Simulation summary

Compound	Symmetry	Case	Method	Surface energy σ [J/m²]	experimental value
Sc2OsAl	P4/mmm	(102) surface	r²SCAN+rVV10	2.01	-
Ga	Cmce	(110) surface	r²SCAN+rVV10	0.92	Ga (Cmce): mean surface energy = 0.77 J/m² (293 K)
LiNi6Ga6 intermetallic	P6/mmm	(10-11)-oriented surface, no spin	r2SCAN	1.54	-
indium bismuth telluride In2BiTe	R-3m	(10-17)-oriented surface	RPBE	0.10	-
NiAuBi2 intermetallic	P-3m1	(10-11)-oriented surface, no spin	r2SCAN	0.68	-
barium strontium gold silicide BaSrAuSi3	Fmmm	(012)-oriented surface	r2SCAN	0.79	-
Sc3TeSe	P21/m	(001)-oriented surface	r2SCAN	0.69	-
thorium tin germanide ThSnGe	Cmcm	(131)-oriented surface	r²SCAN+rVV10	1.22	-